| Compound | Space group | Case | Method | Remark | ΔE_sub [eV] |
|---|---|---|---|---|---|
| tetragonal Hg2Te3Zn | I-4m2 | substitutional P on the Te site (next to 4 Hg), 1 out of 15 | PET-OMAD-S (machine-learned potential) | - | 0.73 |
| cubic Cu4HfMg | F-43m | substitutional Pt on the Cu site, 1 out of 16 | PBEsol | - | -1.32 |
| orthorhombic LaRh2Zn5 | Immm | substitutional In on the Zn site (9-fold site), 1 out of 20 | HSE06 | - | -0.08 |
| rock-salt InN | Fm-3m | substitutional Ga on the In site, 1 out of 16 | r²SCAN | - | 0.03 |
| monoclinic Al6Ru5 | C2/m | substitutional Ni on the Al site (13-fold site), 1 out of 18 | BEEF-vdW | - | 1.84 |
| cubic C6Cr23 | Fm-3m | substitutional W on the Cr site (12-fold site), 1 out of 23 | r2SCAN+rVV10 | - | 0.76 |
| trigonal AlCo2Si2 | P-3m1 | substitutional Cr on the Al site, 1 out of 6 | MACE-MPA-0 (machine-learned potential) | - | 1.55 |
| monoclinic B3Ca4LuO10 | Cm | substitutional Al on the B site (site 2 of 2), 1 out of 6 | PET-OMat-S (machine-learned potential) | - | 0.44 |
| orthorhombic Ba2In2O5 | - | substitutional Ga on the In site (6-fold site), 1 out of 8 | HSE06 | doubtful: the cell isn't fully relaxed | -0.34 |
| tetragonal Al2NiO4 | I41/amd | substitutional Be on the Ni site, 1 out of 4 | BEEF-vdW | doubtful: it includes the strain energy of another functional's geometry | -4.01 |
| trigonal Ge2Se2SnTe | P3m1 | substitutional Sb on the Ge site (site 2 of 4), 1 out of 12 | HSE06 | doubtful: it includes the strain energy of another functional's geometry | 0.74 |
| C14 Laves phase ScTc2 | - | substitutional Zr on the Sc site, 1 out of 12 | SCAN+rVV10 | doubtful: it includes the strain energy of another functional's geometry | -0.16 |